First-principles data

Formula, Symmetry, Theory, Result
La2BiAs, P63/mmc, r²SCAN+rVV10, states at the Fermi level per eV per atom of its element (La 5d) 0.14; states at the Fermi level per eV per atom of its element (La 4f) 0.023; states at the Fermi level per eV per atom of its element (Bi 6s) 0.00; states at the Fermi level per eV per atom of its element (Bi 6p) 0.12; states at the Fermi level per eV per atom of its element (As 4s) 0.00; states at the Fermi level per eV per atom of its element (As 4p) 0.035
MgAgP, P63/mmc, r²SCAN, states at the Fermi level per eV per atom of its element (Ag 4d) 0.007; states at the Fermi level per eV per atom of its element (P 3p) 0.026